Calculated properties

Task: estimate the r²SCAN result for VNi₆Al (P4/mmm, No. 123).
Answer: formation energy from the elements -0.35 eV per atom

Task: estimate the r²SCAN result for Pt₂AuB (R-3m, No. 166).
Answer: Pt 5d orbital occupancy per atom 8.9, mean energy of the filled platinum 5d states measured from the Fermi level -3.60 eV, Au 5d orbital occupancy per atom 9.7, mean energy of the filled gold 5d states measured from the Fermi level -3.73 eV, B 2p orbital occupancy per atom 2.5 and mean energy of the filled boron 2p states measured from the Fermi level -5.39 eV

Task: estimate the r²SCAN result for TiPdCu₄ (F-43m, No. 216).
Answer: elastic constant C11 270 GPa, elastic constant C12 123 GPa and elastic constant C44 68.9 GPa

Q: What does r²SCAN give for Pd2ZnAl (P4/mmm)?
A: The Fermi-level DOS projected onto Pd 4d orbitals (per eV per Pd atom) is 0.23, the Fermi-level DOS projected onto Zn 3d orbitals (per eV per Zn atom) is 0.007 and the Fermi-level DOS projected onto Al 3p orbitals (per eV per Al atom) is 0.35.

Q: What does r²SCAN give for RhPtBi₂ (Pm, No. 6)?
A: The DOS at the Fermi level is 0.45 per eV per atom.

Task: estimate the r2SCAN+rVV10 result for C8H16O6S4Sn (C2/c).
Answer: electric field gradient Vzz at Sn 15.6 ×10²¹ V/m² and electric field gradient asymmetry η at the tin nucleus 0.78

Q: What does r2SCAN+rVV10 give for C₁₂H₈IN₃ (P-1, No. 2)?
A: The modulus of elasticity in shear is 5.2 GPa, the modulus of elasticity in tension is 13.7 GPa, the Poisson ratio is 0.33, the theoretical density is 2.03 g/cm^3, the bulk modulus (K) is 12.6 GPa and the universal elastic anisotropy index is 3.6.

Q: What does r²SCAN give for Mg6InAl (P4/mmm)?
A: The NN Mg–Al separation is 3.07 Å, the minimum Mg–Mg interatomic distance is 3.07 Å and the NN Mg–In separation is 3.12 Å.